{"compound": "(101)-oriented alpha-cristobalite SiO2 with 4.9 Q3 Si-OH surface sites per nm²", "system": "band of the antisymmetric C-H stretch of CH2 bonded to two C (2 modes per cell) at the reacting site after the step O-H* + SiMe3(NC4H8) → O-SiMe2(NC4H8)* + CH4, 1.6 nm² cell", "method": "rev-vdW-DF2", "remark": "not checked against measurements; the product may have lower forms", "IR intensity per cell with the field normal to the surface [km/mol]": 20}
{"compound": "Si(100)-(2×1), with one NH2 and one H on each dimer, and every NH2 on the same side of the row", "system": "band of the N-C stretch of CH2 bonded to C and N (mixed with the N-C stretch of CH3 bonded to N; the higher in wavenumber of 2 such; 3 modes per cell) at the reacting site after the step N-H* + Hf(NEtMe)4 → N-Hf(NEtMe)3* + HNEtMe, 1.2 nm² cell", "method": "GGA-PBEsol", "remark": "not checked against measurements; the product may have lower forms", "IR intensity per cell with the field normal to the surface [km/mol]": 14}